Within r2SCAN+rVV10, SnGeO3 (R32) is found to have a ΔE$_f$ of -1.31 eV per atom.

Experiment gives ZrO2 (monoclinic, P21/c) a formation enthalpy of -261.5 kcal/mol (298 K). polar orthorhombic zirconia was studied in RPBE (remark: doubtful: it includes the strain energy of another functional's geometry), where its ΔE$_f$ equals -3.19 eV per atom.

Within SCAN, Ge$_7$C (P3m1) (remark: doubtful: it includes the strain energy of another functional's geometry) is found to have a ΔE$_f$ of 0.35 eV per atom.

ZnMg$_3$Si$_4$N$_8$ (P1) was studied in PBE+D3(BJ) (remark: doubtful: it includes the strain energy of another functional's geometry), where its ΔE$_f$ equals -1.20 eV per atom.

Within SevenNet-l3i5 (machine-learned potential), CaPbZr2O6 (P4mm) is found to have a ΔE$_f$ of -2.78 eV per atom.

Ti$_2$NI (P$\bar{6}$m2) was studied in DFT (PBE), where its ΔE$_f$ equals -0.48 eV per atom.

Within MACE-MPA-0 (machine-learned potential), cadmium pyroarsenate (Cd$_2$As$_2$O$_7$) (Fd$\bar{3}$m) is found to have a ΔE$_f$ of -1.29 eV per atom.

Within PET-OMat-S (machine-learned potential), Fe2Ni (I4/mmm) is found to have a ΔE$_f$ of -0.02 eV per atom.

Within DFT (PBEsol), ZrGeSi2O8 (P3m1) is found to have a ΔE$_f$ of -2.63 eV per atom.

Within MACE-MPA-0 (machine-learned potential), GeSi$_3$O$_8$ (P3) is found to have a ΔE$_f$ of -2.67 eV per atom.

scandium tantalate (ScTaO$_4$) (P$\bar{4}$m2) was studied in r2SCAN meta-GGA (remark: doubtful: it includes the strain energy of another functional's geometry), where its ΔE$_f$ equals -3.36 eV per atom.

Experimentally, GaSe (phase not stated) has a formation enthalpy of -35 kcal/mol (298 K, combustion calorimetry). gamma-gallium selenide (R3m) was studied in PBE+D3(BJ), where its ΔE$_f$ equals -0.57 eV per atom.